Computed values

## orthorhombic Ba2O5Ti(100) surface in P212121
r2SCAN results
E_surf: 0.71 J m-2

## rhombohedral Li4Mg9O16Ta2 in R-3m
r2SCAN results
elastic shear modulus: 82 GPa
tensile modulus: 202 GPa

## monoclinic Bi12In19O48Re in C2
r²SCANh results
E_f: -1.48 eV atom⁻¹

## monoclinic Ag4LiS10Tl5 in C2/m
r²SCAN+rVV10 results
theoretical density: 7.32 g cm⁻³
ΔE vs. competing phases: 39 meV/atom
E_coh: 3.13 eV atom⁻¹
density of states at the Fermi energy: 0.34 per eV per atom

## AgZr6P3S6 in P-31m
r2SCAN results
E_f: -1.54 eV atom⁻¹

## rhombohedral Ni3Pt4(0001) surface in R3
r2SCAN results
remark: on the first side of (0001), C next to Ni, H to Ni and Pt
activation barrier Ea for dissociative adsorption of CH4(g) calculated with the r2SCAN functional: 0.82 eV
ΔE‡_diss(CH4*, r²SCAN): 0.91 eV
r2SCAN TS energy for CH4 dissociation relative to the gas-phase molecule and clean surface: 0.82 eV
dissociative chemisorption energy of CH4 with fragments on neighbouring sites at the r²SCAN level: 0.60 eV

## NaNi2AlO6 in C2/m
r²SCAN+U+rVV10 results
calculated band gap: 2.14 eV

## NaSr5Mn6O18 in P63/mcm, (10-11) surface
r2SCAN results
E_surf: 1.19 J m-2